Crystal  Space group  Case  Method  Remark  Result
TiAl2  Cmmm  (100) surface, 7.8 Å film  PBEsol  -  nearest-neighbor distance averaged over all atoms 2.731 Å; film thickness t from the outermost nuclear positions 6.043 Å; shortest interatomic contact 2.708 Å
Ge$_{2}$N$_{2}$O (1 1 0)  Cmc2$_{1}$, no. 36  19.7 Å film  RPBE  doubtful: it includes the strain energy of another functional's geometry  surface energy 1.2 J m⁻²
osbornite (titanium nitride)  -  neutral Ti vacancy, 32-atom cell, N-rich  SevenNet-0 (machine-learned potential)  -  defect formation energy 0.2 eV
BiSbSe$_{3}$  R3m, no. 160  two-dimensional (2D) nanosheet, 3 layers  PBE+D3(BJ)  doubtful  ionization potential (IP) 5.3 eV
AlAsN$_{2}$O (0 1 0)  Cc, no. 9  11.6 Å film  r²SCAN+D3(BJ)-ATM  -  computed VBM–CBM gap 2.6 eV
Ga$_{3}$SbAs$_{2}$  P3m1, no. 156  neutral Sb vacancy (site 1 of 2), 48-atom cell  LDA  doubtful: the moment doesn't fit the electron count, so bands are partly filled on this k-mesh  net spin magnetisation per cell 0.555 μB; maximum atom-resolved spin moment 0.049 μB
Nb$_{4}$VSe$_{8}$  P6$_{3}$/mmc, no. 194  S dopant on a Se site (3-fold site), 1 in 16  PET-OMat-S (machine-learned potential)  -  energy of substitution -0.3 eV
CdHgS$_{2}$ (11-20)  R3m, no. 160  6.2 Å film  PBEsol  -  ionization potential (IP) 5.7 eV